{"compound": "GaAs (gallium(III) arsenide)", "system": "complex of antisite gallium on the arsenic sublattice and a copper-for-gallium substitution (Ga_As–Cu_Ga), charge -2, atom: As with 1 Cu at 2.33 Å and 3 Ga at 2.43 to 2.45 Å, 2.3 Å from the defect", "method": "r2SCAN ΔSCF", "remark": "such values missed their lab check; one k-point can split like atoms by about 0.3 eV", "As 3d core-level shift relative to the perfect crystal [eV]": -0.78, "initial-state As 3d binding-energy shift with respect to the pristine crystal [eV]": -0.75, "final-state term of the As 3d CLS (referenced to the defect-free bulk) [eV]": -0.03}